Calculated properties

## Hg8CdZnS4Se6 (space group No. 21)
DFT (LDA) results
remark: doubtful: it includes the strain energy of another functional's geometry
energy of mixing ΔE_mix (reference states: CdHg4S2Se3 and ZnHg4S2Se3, both in space group I-4m2): -3.367 meV atom⁻¹